| formula | space group | system | theory | result |
|---|---|---|---|---|
| tetragonal Pb5S2SeTe2 | I4mm | +1% (110) biaxial strain | HSE | computed energy band gap 1.09 eV |
| trigonal SrCaAu2Ga2 | P-3m1 | ε_[0001] = -3%, uniaxial | r²SCAN | strain energy per atom 2.501 meV atom⁻¹; uniaxial stress (tension positive) -1.115 GPa |